Computed values

Task: estimate the r²SCAN+D3(BJ) result for the In₂S₂Se(100) surface (#5) (film thickness 14.8 Å).
Answer: ionisation energy 6.2 eV

Task: estimate the LDA result for ZrN (#139) (at a (001) biaxial strain of -3%).
Answer: near-Fermi-level density of states (DOS, window half-width ≈ 0.4 eV) 0.306 states/eV per atom

Task: estimate the PET-OMAD-S (machine-learned potential) result for the (010) surface of Ta2WMo2 (Fmmm) (9.1 Å film).
Answer: γ_surf 2.9 J/m^2

Q: What does HSE06@PBE give for Cd₂SSe (#31)?
A: The calculated E_gap is 1.5 eV.

Q: What does PBE give for ScGaBi2O6 (R3)?
A: The static relative permittivity is 40.

Q: What does PBE give for a (11-20) film of Ga₂PSb (film thickness ~8 Å, {110}-oriented with respect to the parent cubic axes)?
A: The electron affinity is 4.0 eV.

Q: What does PBEsol give for the RuPbO₄(100) surface (#113) (film thickness 7.1 Å)?
A: The mean nearest-neighbor separation is 1.908 Å, the film thickness measured between the outermost atomic centers is 7.175 Å and the shortest interatomic distance d_min is 1.742 Å.

Task: estimate the PBE result for Sc substituting for Zr in HfZrNbN3 (C2) (1 in 5).
Answer: near-Fermi-level density of states (DOS, window half-width ≈ 0.4 eV) 0.353 states/eV per atom

Task: estimate the PBEsol result for the (10-10) surface of TaNb2C3 (P-3m1) (10.9 Å film).
Answer: γ_surf 3.5 J/m^2

Task: estimate the rSCAN result for a sheet of HfSSe (#156) (3 ML) (remark: doubtful).
Answer: electron affinity 5.1 eV

Task: estimate the PET-OMat-S (machine-learned potential) result for the Mo₂TiHfSi₄(100) surface (#12) (film thickness 12.5 Å).
Answer: γ_surf 2.0 J/m^2

Q: What does LDA give for the TiGeSi(001) surface (#15) (film thickness 6.5 Å)?
A: The near-Fermi-level density of states (DOS, window half-width ≈ 0.2 eV) is 0.981 states/eV per atom.

Task: estimate the PBE result for the (110) surface of Hf3TiCN3 (P4mm) (9.0 Å film) (remark: doubtful).
Answer: near-Fermi-level density of states (DOS, window half-width ≈ 0.2 eV) 0.360 states/eV per atom

Task: estimate the r²SCAN result for Ga4AlSb5 (Cm).
Answer: lattice parameter a 7.515 Å, lattice constant b 4.357 Å, length of lattice vector c 17.87 Å, mass density 5.243 g/cc, mean nearest-neighbor separation 2.655 Å and average distance from Ga to its 4 nearest neighbors 2.658 Å

Q: What does HSEsol give for Sn₂Ge₂Se₂TeS (#6)?
A: The calculated E_gap is 0.9 eV.

Task: estimate the GLLB-SC result for HfSiC₂ (#160).
Answer: calculated direct band gap 2.449 eV

Task: estimate the PBE result for V₂ZrHfH₈ (#166).
Answer: calculated E_gap 0.0 eV

Task: estimate the PBEsol result for the ZrGeSi(010) surface (#43) (film thickness 6.8 Å) (remark: doubtful: it includes the strain energy of another functional's geometry).
Answer: γ_surf 1.8 J/m^2

Task: estimate the HSE06 result for the PdSr₂O₃(010) surface (#71) (film thickness 7.9 Å).
Answer: ionisation energy 4.2 eV

Q: What does SevenNet-l3i5 (machine-learned potential) give for the SnNiAg₂(100) surface (#31) (film thickness 9.1 Å)?
A: The γ_surf is 0.8 J/m^2.

Task: estimate the PBE+D3 result for the InLiSe₂(010) surface (#33) (film thickness 8.6 Å).
Answer: electron affinity 4.2 eV

Q: What does PET-OMat-S (machine-learned potential) give for TaVN (P4/nmm) (remark: without LO-TO splitting)?
A: The maximum zone-center phonon frequency (no LO-TO splitting) is 556 cm^-1.

Q: What does HSE06 give for a sheet of GaCrS₂Br₂ (#25) (1 layer thick)?
A: The calculated E_gap is 1.6 eV.

Q: What does MACE-MPA-0 (machine-learned potential) give for the BaTeO₃(001) surface (#11) (film thickness 20.3 Å)?
A: The γ_surf is 0.2 J/m^2.